First-principles data

TlBiO3 (Pca21) was studied in an optimally tuned hybrid (PBE-based), where its tuned share of exact exchange at short range equals 15.5 % and its spread of the Wannier function that it's tuned on equals 1.35 Å².
α-lithium metagallate (#166) was studied in an optimally tuned hybrid (PBE-based), where its tuned share of exact exchange at short range equals 27.2 % and its spread of the Wannier function that it's tuned on equals 1.17 Å².
Within an optimally tuned hybrid (PBE-based), CuMgN4PSi (#82) is found to have a tuned share of exact exchange at short range of 27.2 % and a spread of the Wannier function that it's tuned on of 2.62 Å².
Ba3Cu2InO5ScTe2 (#12) was studied in an optimally tuned hybrid (PBE-based), where its tuned share of exact exchange at short range equals 31.8 % and its spread of the Wannier function that it's tuned on equals 3.24 Å².
Within an optimally tuned hybrid (PBE-based), rock-salt BaO (Fm-3m) is found to have a tuned share of exact exchange at short range of 22.8 % and a spread of the Wannier function that it's tuned on of 1.78 Å².
InAsO4 (Cmcm) was studied in an optimally tuned hybrid (PBE-based), where its tuned share of exact exchange at short range equals 28.2 % and its spread of the Wannier function that it's tuned on equals 0.84 Å².
Within an optimally tuned hybrid (PBE-based), Be2GeP4Sn (#17) is found to have a tuned share of exact exchange at short range of 22.5 % and a spread of the Wannier function that it's tuned on of 2.81 Å².
Within an optimally tuned hybrid (PBE-based), AlGeSe (#166) is found to have a tuned share of exact exchange at short range of 25.5 % and a spread of the Wannier function that it's tuned on of 2.29 Å².
Within an optimally tuned hybrid (PBE-based), Pb2Ti3O8 (C2/m) is found to have a tuned share of exact exchange at short range of 19.1 % and a spread of the Wannier function that it's tuned on of 1.49 Å².
BiMg2O6Ta (#146) was studied in an optimally tuned hybrid (PBE-based), where its tuned share of exact exchange at short range equals 24.4 % and its spread of the Wannier function that it's tuned on equals 1.02 Å².
Li3CuGa4Si8O24 (P1) was studied in an optimally tuned hybrid (PBE-based), where its tuned share of exact exchange at short range equals 38.3 % and its spread of the Wannier function that it's tuned on equals 1.28 Å².